amorphous oxide of Ga and Zn in the atomic ratio 1:2, O atom (neighbours Ga at 1.91 Å (which has 4 O), Zn at 1.97 Å (4 O), Zn at 2.09 Å (4 O), Zn at 2.21 Å (4 O)), quenched, defect-free, sample ID 5, 1 eV broadening applied, energy calibrant: measured ZnO peak by r2SCAN with half a core hole (remark: not checked against measurements; a learned potential made the glass) → peak cross-section of the O K-edge absorption (1st of 3 peaks) 1.36 Mb, peak cross-section of the O K-edge absorption (2nd of 3 peaks) 1.38 Mb, peak cross-section of the O K-edge absorption (3rd of 3 peaks) 0.51 Mb
InGaZnO₄ (amorphous), O atom (neighbours Ga at 1.84 Å (which has 4 O), Zn at 2.02 Å (4 O), In at 2.11 Å (5 O); 3.22 Å from the defect) at an O vacancy (charge +2; the missing O was bonded to 4 Zn; nearest metals Zn at 2.3 Å, Zn at 2.4 Å, Zn at 2.4 Å, Zn at 3.3 Å and Zn at 3.4 Å), 1 eV line broadening, absolute energy scale set by the measured peak of ZnO by r2SCAN with a full core hole (remark: not checked against measurements; a learned potential made the glass) → peak cross-section of the O K-edge absorption (1st of 3 peaks) 1.53 Mb, peak cross-section of the O K-edge absorption (2nd of 3 peaks) 0.54 Mb, peak cross-section of the O K-edge absorption (3rd of 3 peaks) 0.57 Mb
amorphous 2:3:1 indium-gallium-zinc oxide, O atom (neighbours Ga at 1.87 Å (which has 4 O), Ga at 1.87 Å (4 O), Ga at 1.92 Å (4 O)), quenched, defect-free, sample ID 8, 1 eV broadening applied, energy calibrant: measured ZnO peak by LAK with a full core hole on r2SCAN geometries (remark: not checked against measurements; a learned potential made the glass) → peak cross-section of the O K-edge absorption (1st of 3 peaks) 1.37 Mb, peak cross-section of the O K-edge absorption (2nd of 3 peaks) 0.62 Mb, peak cross-section of the O K-edge absorption (3rd of 3 peaks) 0.44 Mb
amorphous oxide of In and Ga in the atomic ratio 3:1, O atom (of a hydroxyl; neighbours In at 2.18 Å (which has 6 O), In at 2.20 Å (5 O), In at 2.33 Å (6 O); H at 0.971 Å; 0.97 Å from the defect) at interstitial H (charge +1; as a hydroxyl; nearest metals In at 2.7 Å, In at 2.7 Å, In at 2.8 Å, Ga at 3.1 Å and In at 3.5 Å), 1 eV line broadening, absolute energy scale set by the measured peak of ZnO by LAK with a full core hole on r2SCAN geometries (remark: not checked against measurements; a learned potential made the glass) → peak cross-section of the O K-edge absorption (1st of 3 peaks) 1.64 Mb, peak cross-section of the O K-edge absorption (2nd of 3 peaks) 0.67 Mb, peak cross-section of the O K-edge absorption (3rd of 3 peaks) 0.64 Mb
amorphous oxide of Ga and Zn in the atomic ratio 5:1, O atom (of a hydroxyl; neighbours Ga at 1.89 Å (which has 4 O), Ga at 1.90 Å (4 O); H at 0.991 Å; 0.99 Å from the defect) at interstitial H (charge +1; as a hydroxyl; nearest metals Ga at 2.4 Å, Ga at 2.5 Å, Ga at 2.7 Å, Ga at 3.1 Å and Ga at 3.4 Å), 1 eV line broadening, absolute energy scale set by the measured peak of ZnO by r2SCAN with a full core hole (remark: not checked against measurements; a learned potential made the glass; includes a lasting rearrangement of the glass) → peak cross-section of the O K-edge absorption (1st of 3 peaks) 1.13 Mb, peak cross-section of the O K-edge absorption (2nd of 3 peaks) 1.41 Mb, peak cross-section of the O K-edge absorption (3rd of 3 peaks) 0.53 Mb
amorphous 3:1:1 indium-gallium-zinc oxide, O atom (neighbours In at 2.05 Å (which has 5 O), In at 2.06 Å (5 O), In at 2.28 Å (6 O)), quenched, defect-free, sample ID 5, 1 eV broadening applied, energy calibrant: measured ZnO peak by r2SCAN with a full core hole (remark: not checked against measurements; a learned potential made the glass) → peak cross-section of the O K-edge absorption (1st of 3 peaks) 0.97 Mb, peak cross-section of the O K-edge absorption (2nd of 3 peaks) 0.62 Mb, peak cross-section of the O K-edge absorption (3rd of 3 peaks) 0.58 Mb
amorphous In-Ga-Zn oxide (In:Ga:Zn = 2:1:1), O atom (neighbours Ga at 1.81 Å (which has 4 O), In at 2.11 Å (5 O), In at 2.13 Å (5 O)), defect-free, quenched sample 5, 1 eV broadening, energy scale calibrated to ZnO's measured peak by r2SCAN with half a core hole (remark: not checked against measurements; a learned potential made the glass) → peak cross-section of the O K-edge absorption (1st of 3 peaks) 0.81 Mb, peak cross-section of the O K-edge absorption (2nd of 3 peaks) 1.16 Mb, peak cross-section of the O K-edge absorption (3rd of 3 peaks) 1.20 Mb
amorphous In-Ga oxide (In:Ga = 1:5), O atom (neighbours Ga at 1.86 Å (which has 4 O), Ga at 1.88 Å (5 O), Ga at 2.10 Å (5 O)), defect-free, quenched sample 2, 1 eV broadening, energy scale calibrated to ZnO's measured peak by r2SCAN with half a core hole (remark: not checked against measurements; a learned potential made the glass) → peak cross-section of the O K-edge absorption (1st of 3 peaks) 1.23 Mb, peak cross-section of the O K-edge absorption (2nd of 3 peaks) 0.95 Mb, peak cross-section of the O K-edge absorption (3rd of 3 peaks) 0.58 Mb
amorphous 2:1:3 indium-gallium-zinc oxide, O atom (neighbours Ga at 1.87 Å (which has 4 O), Ga at 1.92 Å (4 O), Zn at 2.00 Å (4 O); 1.8 Å from the defect) at an O vacancy (charge +2; the missing O was bonded to 1 In, 1 Ga and 2 Zn; nearest metals Zn at 2.2 Å, Ga at 2.3 Å, Zn at 2.4 Å, In at 2.6 Å and Zn at 3.4 Å), 1 eV line broadening, absolute energy scale set by the measured peak of ZnO by r2SCAN with half a core hole (remark: not checked against measurements; a learned potential made the glass) → peak cross-section of the O K-edge absorption (the only peak) 1.22 Mb
In₂O₃ (amorphous), O atom (of a hydroxyl; neighbours In at 2.15 Å (which has 6 O), In at 2.25 Å (6 O), In at 2.27 Å (6 O); H at 0.992 Å; 0.99 Å from the defect) at interstitial H (charge +1; as a hydroxyl; nearest metals In at 2.6 Å, In at 2.6 Å, In at 2.6 Å, In at 2.7 Å and In at 2.8 Å), 1 eV line broadening, absolute energy scale set by the measured peak of ZnO by r2SCAN with a full core hole (remark: not checked against measurements; a learned potential made the glass) → peak cross-section of the O K-edge absorption (1st of 2 peaks) 0.76 Mb, peak cross-section of the O K-edge absorption (2nd of 2 peaks) 1.55 Mb
amorphous 1:4:1 indium-gallium-zinc oxide, O atom (of a hydroxyl; neighbours Ga at 1.84 Å (which has 5 O), Zn at 1.93 Å (4 O); H at 0.993 Å; 0.99 Å from the defect) at interstitial H (charge +1; as a hydroxyl; nearest metals Zn at 2.5 Å, Ga at 2.5 Å, Ga at 2.6 Å, Zn at 2.6 Å and Ga at 2.7 Å), 1 eV line broadening, absolute energy scale set by the measured peak of ZnO by r2SCAN with a full core hole (remark: not checked against measurements; a learned potential made the glass) → peak cross-section of the O K-edge absorption (the only peak) 1.54 Mb
amorphous oxide of Ga and Zn in the atomic ratio 1:1, O atom (neighbours Ga at 1.83 Å (which has 4 O), Zn at 1.90 Å (3 O), Zn at 1.96 Å (4 O)), quenched, defect-free, sample ID 5, 1 eV broadening applied, energy calibrant: measured ZnO peak by LAK with a full core hole on r2SCAN geometries (remark: not checked against measurements; a learned potential made the glass) → peak cross-section of the O K-edge absorption (1st of 3 peaks) 0.97 Mb, peak cross-section of the O K-edge absorption (2nd of 3 peaks) 0.90 Mb, peak cross-section of the O K-edge absorption (3rd of 3 peaks) 0.37 Mb
amorphous In-Ga-Zn oxide (In:Ga:Zn = 3:2:1), O atom (neighbours In at 2.16 Å (which has 5 O), In at 2.17 Å (6 O), In at 2.28 Å (4 O), In at 2.59 Å (5 O); 3.4 Å from the defect) at an O vacancy (charge 0; the missing O was bonded to 2 In and 2 Ga; nearest metals In at 2.1 Å, In at 2.1 Å, Ga at 2.1 Å, Ga at 2.4 Å and In at 3.5 Å), 1 eV broadening, energy scale calibrated to ZnO's measured peak by r2SCAN with half a core hole (remark: not checked against measurements; a learned potential made the glass) → peak cross-section of the O K-edge absorption (1st of 4 peaks) 0.88 Mb, peak cross-section of the O K-edge absorption (2nd of 4 peaks) 0.68 Mb, peak cross-section of the O K-edge absorption (3rd of 4 peaks) 1.17 Mb, peak cross-section of the O K-edge absorption (4th of 4 peaks) 0.41 Mb
amorphous oxide of Ga and Zn in the atomic ratio 2:1, O atom (neighbours Ga at 1.88 Å (which has 4 O), Ga at 1.93 Å (5 O), Zn at 1.94 Å (4 O)), quenched, defect-free, sample ID 6, 1 eV broadening applied, energy calibrant: measured ZnO peak by r2SCAN with half a core hole (remark: not checked against measurements; a learned potential made the glass) → peak cross-section of the O K-edge absorption (1st of 2 peaks) 1.21 Mb, peak cross-section of the O K-edge absorption (2nd of 2 peaks) 1.18 Mb
amorphous In-Ga-Zn oxide (In:Ga:Zn = 4:1:1), O atom (neighbours Ga at 1.85 Å (which has 4 O), In at 2.02 Å (5 O), In at 2.09 Å (5 O)), defect-free, quenched sample 6, rearranged to a lower form, 1 eV broadening, energy scale calibrated to ZnO's measured peak by r2SCAN with a full core hole (remark: not checked against measurements; a learned potential made the glass) → peak cross-section of the O K-edge absorption (1st of 3 peaks) 0.79 Mb, peak cross-section of the O K-edge absorption (2nd of 3 peaks) 0.98 Mb, peak cross-section of the O K-edge absorption (3rd of 3 peaks) 0.31 Mb
amorphous oxide of In and Zn in the atomic ratio 5:1, O atom (neighbours Zn at 2.01 Å (which has 4 O), In at 2.04 Å (6 O), Zn at 2.07 Å (4 O), In at 2.11 Å (6 O)), quenched, defect-free, sample ID 6, 1 eV broadening applied, energy calibrant: measured ZnO peak by LAK with a full core hole on r2SCAN geometries (remark: not checked against measurements; a learned potential made the glass) → peak cross-section of the O K-edge absorption (1st of 3 peaks) 0.80 Mb, peak cross-section of the O K-edge absorption (2nd of 3 peaks) 0.79 Mb, peak cross-section of the O K-edge absorption (3rd of 3 peaks) 0.82 Mb
amorphous In-Zn oxide (In:Zn = 1:2), O atom (neighbours Zn at 1.95 Å (which has 4 O), In at 2.02 Å (5 O), In at 2.04 Å (4 O); 2.39 Å from the defect) at an O vacancy (charge +2; the missing O was bonded to 3 In and 1 Zn; nearest metals In at 2.3 Å, Zn at 2.5 Å, In at 2.7 Å, In at 3.2 Å and In at 3.3 Å), 1 eV broadening, energy scale calibrated to ZnO's measured peak by LAK with a full core hole on r2SCAN geometries (remark: not checked against measurements; a learned potential made the glass) → peak cross-section of the O K-edge absorption (1st of 2 peaks) 0.77 Mb, peak cross-section of the O K-edge absorption (2nd of 2 peaks) 0.88 Mb
amorphous In-Ga-Zn oxide (In:Ga:Zn = 1:2:1), O atom (neighbours Ga at 1.85 Å (which has 4 O), Ga at 1.86 Å (4 O), In at 2.16 Å (6 O)), defect-free, quenched sample 7, 1 eV broadening, energy scale calibrated to ZnO's measured peak by LAK with a full core hole on r2SCAN geometries (remark: not checked against measurements; a learned potential made the glass) → peak cross-section of the O K-edge absorption (1st of 2 peaks) 1.03 Mb, peak cross-section of the O K-edge absorption (2nd of 2 peaks) 1.03 Mb
amorphous In-Ga-Zn oxide (In:Ga:Zn = 1:1:2), O atom (neighbours Ga at 1.96 Å (which has 5 O), Zn at 2.00 Å (4 O), In at 2.06 Å (4 O)), defect-free, quenched sample 8, 1 eV broadening, energy scale calibrated to ZnO's measured peak by r2SCAN with a full core hole (remark: not checked against measurements; a learned potential made the glass) → peak cross-section of the O K-edge absorption (1st of 3 peaks) 0.83 Mb, peak cross-section of the O K-edge absorption (2nd of 3 peaks) 0.91 Mb, peak cross-section of the O K-edge absorption (3rd of 3 peaks) 0.44 Mb
amorphous 5:1:3 indium-gallium-zinc oxide, mean spectrum of 8 random O atoms, quenched, defect-free, sample ID 5, 1 eV broadening applied, energy calibrant: measured ZnO peak by r2SCAN with a full core hole (remark: not checked against measurements; a learned potential made the glass) → peak cross-section of the O K-edge absorption (the only peak) 0.88 Mb
Ga₂O₃ (amorphous), O atom (neighbours Ga at 1.84 Å (which has 4 O), Ga at 1.92 Å (4 O), Ga at 1.95 Å (4 O)), quenched structure 7 without defects, reorganized into a lower-energy form, spectrum broadened by 1 eV, energy scale aligned using the measured ZnO peak by LAK with a full core hole on r2SCAN geometries (remark: not checked against measurements; a learned potential made the glass) → peak cross-section of the O K-edge absorption (1st of 2 peaks) 1.66 Mb, peak cross-section of the O K-edge absorption (2nd of 2 peaks) 0.49 Mb
amorphous oxide of In and Zn in the atomic ratio 1:3, O atom (neighbours Zn at 2.01 Å (which has 4 O), Zn at 2.01 Å (5 O), In at 2.09 Å (5 O), Zn at 2.10 Å (4 O)), quenched, defect-free, sample ID 6, 1 eV broadening applied, energy calibrant: measured ZnO peak by r2SCAN with a full core hole (remark: not checked against measurements; a learned potential made the glass) → peak cross-section of the O K-edge absorption (1st of 4 peaks) 1.09 Mb, peak cross-section of the O K-edge absorption (2nd of 4 peaks) 0.71 Mb, peak cross-section of the O K-edge absorption (3rd of 4 peaks) 0.50 Mb, peak cross-section of the O K-edge absorption (4th of 4 peaks) 0.47 Mb
amorphous In-Ga-Zn oxide (In:Ga:Zn = 3:1:2), O atom (neighbours Zn at 2.04 Å (which has 5 O), In at 2.10 Å (5 O), In at 2.18 Å (5 O), In at 2.28 Å (5 O); 2.36 Å from the defect) at an O vacancy (charge +2; the missing O was bonded to 4 In; nearest metals In at 2.3 Å, In at 2.4 Å, In at 2.5 Å, In at 2.6 Å and Ga at 3.5 Å), 1 eV broadening, energy scale calibrated to ZnO's measured peak by r2SCAN with a full core hole (remark: not checked against measurements; a learned potential made the glass) → peak cross-section of the O K-edge absorption (1st of 4 peaks) 1.13 Mb, peak cross-section of the O K-edge absorption (2nd of 4 peaks) 0.68 Mb, peak cross-section of the O K-edge absorption (3rd of 4 peaks) 0.76 Mb, peak cross-section of the O K-edge absorption (4th of 4 peaks) 0.47 Mb
amorphous 5:1:6 indium-gallium-zinc oxide, O atom (neighbours Zn at 1.92 Å (which has 4 O), In at 2.12 Å (6 O), Zn at 2.16 Å (5 O), In at 2.16 Å (5 O)), quenched, defect-free, sample ID 7, 1 eV broadening applied, energy calibrant: measured ZnO peak by r2SCAN with a full core hole (remark: not checked against measurements; a learned potential made the glass) → peak cross-section of the O K-edge absorption (1st of 3 peaks) 0.82 Mb, peak cross-section of the O K-edge absorption (2nd of 3 peaks) 0.82 Mb, peak cross-section of the O K-edge absorption (3rd of 3 peaks) 0.40 Mb